Computed values

r²SCAN gives In₂LiNbO₆ (R3, #146) an εs of 16.1.
GGA-PBEsol predicts that BeS₂Zn (I4̄2d, #122) has an εs of 8.3.
GGA-PBEsol predicts that AsBiO₈Ta₂ (P1̄, #2) has an εs of 28.6.
r²SCAN gives Mg2Zn2SeTe3 (Cm) an εs of 8.9.
GGA-PBEsol gives Cs₃RbTe₂ (P4̄m2, #115) an εs of 6.3.
r²SCAN+D3(BJ) gives BaCaO₆RaSe (F4̄3m, #216) an εs of 14.6.
r²SCAN+D3(BJ) gives KSe₂Y (P3̄m1, #164) an εs of 11.1.
r²SCAN+D3(BJ) gives CsF₄MgRb (I4mm, #107) an εs of 6.0.
r²SCAN gives MgAl2O4 spinel (Fd-3m) (+1% uniaxial strain along [110]) an εs of 8.0. Measurements on unstrained MgAl2O4 (spinel, Fd-3m) find a static permittivity of 8.4.
GGA-PBEsol predicts that HfMg₄O₈Sn (F4̄3m, #216) has an εs of 9.4.
GGA-PBEsol predicts that Se₃TeZn₄ (Cm, #8) (remark: doubtful) has an εs of 10.5.
r²SCAN predicts that Cd₃Mg₂Se₂Te₃ (Imm2, #44) (at 2 GPa) has an εs of 8.6.